According to LDA, Au3Sn in No. 225 has an atomic volume of 18.4 Å³/atom.
According to WC, Cs2TeCl4Br2 in No. 139 has a theoretical smallest direct gap of 2.671 eV.
According to SevenNet-0 (machine-learned potential), Cd2HgZnS4 in No. 1 has a vt (polycrystal) of 1.804 km/s and a Debye temperature from elastic constants of 207.1 K.
According to r²SCAN+D3(BJ), C3H9ClSi in No. 11 (under +5.4% shear between [001] and [010]) has an average electron effective mass of 0.54 m_e.
At the r2SCAN level, TiWCoAl6 in No. 3 shows an average DOS within approximately ±0.2 eV of the Fermi level of 0.552 states/eV per atom.
According to EV93, C7H8P4Te in No. 4 has a theoretical smallest direct gap of 0.728 eV.
According to PET-OMAD-S (machine-learned potential), LaYSbBi in No. 160 has a ΔEf of -1.03 eV atom⁻¹.
At the vdW-DF-C09 level, wolframite-type scandium orthotantalate in No. 13 ([010] axis strained uniaxially by +1.2%) (remark: doubtful) shows an average electron effective mass of 3.25 m_e.
At the LDA level, Sc3Te4 in No. 220 shows an average DOS within approximately ±0.4 eV of the Fermi level of 0.813 states/eV per atom.
According to HISS, Y2Sn3 in No. 63 has an average DOS within approximately ±0.2 eV of the Fermi level of 0.410 states/eV per atom.
According to PBEsol, Na2LiCu3C6 in No. 155 has a median of the optical transition energies of 4.020 eV.
According to r2SCAN, VPb2 in No. 180 (remark: not the ground state) has a magnetic moment per atom of 1.08 μ_B/atom.
According to DD-PBE0, SnSi5N8 in No. 216 has a theoretical band-gap energy of 4.99 eV.
According to r2SCAN, MgNi2O3 in No. 71 (remark: not the ground state) has a theoretical band-gap energy of 1.22 eV.
According to r2SCAN, HfTi2O6 in No. 12 has an atomic volume of 11.5 Å³/atom.
According to HSE06, RbNaBa2P2 in No. 115 has a theoretical band-gap energy of 1.51 eV.